Computed values

a-InGaZnO4 cooled at a rate of 3 × 10¹² K/s, O atom (bonded to 3 Ga; 3.35 Å from the defect) at interstitial H (charge +1; as a hydroxyl; nearest metals Zn at 2.5 Å, In at 2.6 Å, Ga at 2.9 Å, Zn at 2.9 Å and Zn at 3.1 Å) by DFT (r2SCAN) (remark: such values missed their lab check; a learned potential made the glass; includes a lasting rearrangement of the glass) -> ¹⁷O NMR quadrupolar coupling parameter C_Q 6.23 MHz, EFG asymmetry parameter η 0.45
amorphous SiO2 surface bearing 4.1 OH groups per nm², reaction O-H* + Ru(tmm)(CO)3 → O-Ru(CO)3(tmm·H)* (Ru(tmm)(CO)3 = tricarbonyl(trimethylenemethane)ruthenium) at a full inhibitor layer of CF3COOH (bound by CF3COOH + OH* → C2O2F3* + H2O; 3.4 per nm²), 1.45 nm² cell by HSE06-D3(BJ)//r2SCAN+rVV10 (remark: not checked against measurements; a higher saddle may lie on the way; from a constrained structure, not a true saddle; one patch of a glass that a learned potential made; the slab has a lower form) -> ETS relative to the separated reactants 1.64 eV, activation barrier from the adsorbed state 2.16 eV, TS energy on the inhibited surface relative to that on the uninhibited surface, each at its best site 1.52 eV